Simulation summary

Compound  System  Theory  Remark  Static dielectric constant in the c-plane, strain-clamped  κ_33 (static, fixed strain)
wurtzite Al0.75Sc0.25N with 2.08% Y on the cation sublattice  zero stress, one Al35Sc12YN48 special quasirandom structure (SQS)  r2SCAN+rVV10  -  9.22  12.19
wurtzite Al0.75Sc0.25N with Zn on 2.08% of the cation sites and O on 2.08% of the anion sites  stress-free, one quasi-random Al35Sc12ZnN47O cell  DFT (LDA)  -  9.47  12.53
Mg/W co-substituted wurtzite GaN with cation-site fractions of 37.5% Mg and 12.5% W  zero stress, one Ga24Mg18W6N48 special quasirandom structure (SQS)  DFT (r2SCAN)  not checked against measurements; the gap is narrow, which makes responses unsure  11.79  15.43
wurtzite Al0.75Sc0.25N with La on 8.33% of the cation sites  (0001) film at -3% biaxial strain, one quasi-random Al32Sc12La4N48 cell  DFT (LDA)  not checked against measurements  11.28  14.28
Ca/Si co-substituted wurtzite AlN with cation-site fractions of 8.33% Ca and 8.33% Si  (0001) film, in-plane biaxial strain -3%, a single quasi-random Al40Ca4Si4N48 configuration  DFT (LDA)  not checked against measurements  8.35  10.00
Ga/Y co-substituted wurtzite AlN with cation-site fractions of 8.33% Ga and 8.33% Y  zero stress, one Al40Ga4Y4N48 special quasirandom structure (SQS)  DFT (LDA)  -  8.97  10.57
wurtzite GaN with Zn on 16.7% of the cation sites and Si on 16.7% of the cation sites  (0001) film at +2% biaxial strain, one quasi-random Ga32Zn8Si8N48 cell  DFT (LDA)  not checked against measurements  10.95  11.35
wurtzite AlN with Lu on 8.33% of the cation sites  stress-free, one quasi-random Al44Lu4N48 cell  DFT (r2SCAN)  -  8.20  9.95
Mg/Ta co-substituted wurtzite AlN with cation-site fractions of 16.7% Mg and 8.33% Ta  zero stress, one Al36Mg8Ta4N48 special quasirandom structure (SQS)  r2SCAN+rVV10  -  8.48  10.33
wurtzite Al0.67Sc0.33N with Ti on 4.17% of the cation sites and C on 4.17% of the anion sites  stress-free, one quasi-random Al30Sc16Ti2C2N46 cell  r2SCAN+rVV10  -  9.94  14.09
wz-Al0.75Sc0.25N with Hf and compensating vacancies on 6.25% and 2.08% of the cation lattice sites, respectively  (0001) film, in-plane biaxial strain -3%, a single quasi-random Al32Sc12Hf3N48 configuration  DFT (PBEsol)  not checked against measurements  9.85  13.88
w-Al0.83Sc0.17N with 6.25% O on the anion sublattice and 2.08% compensating vacancies on the cation sublattice  zero stress, one Al39Sc8N45O3 special quasirandom structure (SQS)  DFT (LDA)  -  8.74  12.54
wurtzite-type Al0.75Sc0.25N doped with calcium on 4.17% of the cation sites and oxygen on 4.17% of the anion sites  zero stress, one Al34Sc12Ca2N46O2 special quasirandom structure (SQS)  DFT (PBEsol)  -  9.70  13.35
wurtzite-type GaN doped with beryllium on 2.08% of the cation sites and oxygen on 2.08% of the anion sites  zero stress, one Ga47BeN47O special quasirandom structure (SQS)  hybrid DFT (HSE06)  not checked against measurements  9.33  10.26
wurtzite ZnO with Li on 25% of the cation sites and Ga on 25% of the cation sites  stress-free, one quasi-random Zn24Li12Ga12O48 cell  DFT (PBEsol)  not checked against measurements  9.61  10.26
Mg/Ta co-substituted wurtzite AlN with cation-site fractions of 25% Mg and 12.5% Ta  (0001) film, in-plane biaxial strain -2%, a single quasi-random Al30Mg12Ta6N48 configuration  DFT (r2SCAN)  not checked against measurements  8.67  10.54